Computed values

alpha-quartz SiO2 (P3221), Hg on Si's site, net spin 1 μB at charge -1 and 0 μB at charge -2, in a metastable form at charge -1; DD-r2SCAN (remark: such values missed their lab check); PL FWHM (0 K, electron capture, initial charge -1) 0.56 eV; emission bandwidth at 0 K for hole capture by a center of charge -2 0.52 eV
clean Cu(111), ordered monolayer of the thiol C12H10S (R-SH → RS* + ½ H2, R = biphenyl-4-yl), molecules packed at 4.55 per nm², 2 to a cell; BEEF-vdW on rev-vdW-DF2 geometries (remark: not checked against measurements); work function of the unfunctionalized surface 4.99 eV
5-layer stack of MoS2 in AbA BcB CbC BaB AcA stacking, sites labeled bottom to top, uppercase for anions and lowercase for cations; r2SCAN+rVV10; interlayer distance between the facing atomic planes of layers 1 and 2 from the bottom 3.099 Å; interlayer distance between the facing atomic planes of layers 2 and 3 from the bottom 3.111 Å; interlayer distance between the facing atomic planes of layers 3 and 4 from the bottom 3.091 Å; interlayer distance between the facing atomic planes of layers 4 and 5 from the bottom 3.100 Å
gas-phase silylation reaction SiH₂I₂ + SiH₄ → SiH₃SiHI₂ + H₂; PBE0-D3(BJ)//ωB97X-D3(BJ) (remark: not checked against measurements); Δ_rH(298 K) -4.6 kJ/mol
solid Sr(C5Me5)2(C4H10O) (C4H10O has SMILES CCOCC), molecular crystal, space group P212121, 4 formula units per primitive cell, an ordered model of a disordered crystal; r2SCAN+rVV10//rev-vdW-DF2 (remark: the same calculation in rev-vdW-DF2 missed its lab check on differences between like compounds); static energy of sublimation ΔE_sub, phonons and molecular vibrations excluded 151.3 kJ/mol; approximate solid-to-gas enthalpy change at 298 K (static energy change − 2RT) 146.3 kJ/mol
Mo(110), with half a layer of O in threefold hollows (2×1), C atom (bonded to 3 H and Al, and to Mo of the surface) of intact adsorbed AlMe3, coverage 0.89 per nm²; PBEsol ΔSCF on r2SCAN+rVV10 geometries (remark: its lab check passed, but had no case like this; at best metastable, as a reacted form is lower); carbon 1s electron binding energy below the Fermi level after calibration against a single experimental peak 283.44 eV
the aqueous cleavage of the Si-Si bond of SiHF2-SiH3 (a cluster model of silicon) by water, 3 further explicit waters, in pure water, associative path; PBE0-D3(BJ)/SMD//B3LYP-D4 (remark: this method missed its lab check; the change with temperature is unreliable); per-bond log10 TST rate (rate in s⁻¹) in water alone at T = 80 °C -0.3; per-bond log10 TST rate (rate in s⁻¹) in water alone at T = 160 °C 0.6
β-Si₃N₄(0001) surface with 6.0 NH₂/nm² and 6.0 NH/nm², reaction N-Si(SiCl3)Cl2* + H → N-Si(SiCl3)Cl* + HCl (ligand's removal by a hydrogen atom; following N-H* + Si2Cl6 → N-Si(SiCl3)Cl2* + HCl; the grafted Si is bonded to one NH of the surface; SiCl3 = trichlorosilyl), lateral cell area of 1.50 nm²; ωB97M-V//r2SCAN+rVV10 (remark: not checked against measurements); adsorption energy of the reactant before it reacts (negative values mean binding) 0.04 eV; energy of the separated products relative to the separated reactants 0.22 eV; energy of reaction from isolated reactants to adsorbed products, before any product desorbs 0.07 eV; E_des (product) 0.15 eV
the reaction Al(CH3CH(CH2)CH3)(Cp)* → Al(CH3CH(CH2)CH3)* + (Cp)* on Al-terminated θ-CuAl2(001); harmonic transition-state theory on optB88-vdW//rev-vdW-DF2 (remark: the same calculation in rev-vdW-DF2 missed its lab check on barriers; a bond is so stretched that an adsorbate may be little more than its pieces; the path may not begin at the reactant's pose; no saddle was found on the path); base-10 logarithm of the forward reaction rate constant in s⁻¹ at 200 °C 13.0; base-10 logarithm of the forward reaction rate constant in s⁻¹ at 300 °C 13.1; base-10 logarithm of the forward reaction rate constant in s⁻¹ at 400 °C 13.1
fluorinated m-HfO₂(1̄11) with 18.3 F/nm², ligand transfer F* + Sn(acac)2 → acac* + SnF(acac), which hands acac to a top Hf atom (originally bonded to 5 F and 3 O), A = 1.31 nm² per surface cell; rev-vdW-DF2//r2SCAN+rVV10 (remark: r2SCAN+rVV10 missed its lab check on barriers; a lower path may exist; crowded by its periodic images; the starting site has a lower form; the surface is metastable, as it has a lower form); activation energy from the adsorbed state 0.27 eV; transition-state energy vs. reactants at infinite separation -0.37 eV; E_TS − E_products(ads) 1.52 eV
clean C54 TiSi₂(001) surface, surface Si atom (bonded to 2 Si and 3 Ti, and to N of the adsorbate; level with the adsorbate-free surface's top heavy atom; one of 2 alike) beside intact adsorbed N2O, surface coverage 0.64 nm⁻²; PBEsol ΔSCF on r2SCAN+rVV10 geometries (remark: its lab check passed, but had no case like this; the thin slab distorts; the surface is metastable, as it has a lower form; at best metastable, as a reacted form is lower); silicon 2p3/2 electron binding energy below the Fermi level after calibration against a single experimental peak 99.65 eV; ΔBE(Si 2p3/2) vs. the substrate peak 0.49 eV
Al₀.₆₇Sc₀.₃₃N (wurtzite), Ga content 8.33% of cation sites, (0001) film, -3% biaxial strain, one Al₂₈Sc₁₆Ga₄N₄₈ SQS, single-domain; DFT-PBEsol (remark: not checked against measurements); elastic stiffness coefficient c11 (Voigt notation) 315 GPa; elastic stiffness coefficient c12 (Voigt notation) 165 GPa; elastic stiffness coefficient c13 (Voigt notation) 136 GPa; elastic stiffness coefficient c33 (Voigt notation) 274 GPa; elastic stiffness coefficient c44 (Voigt notation) 70 GPa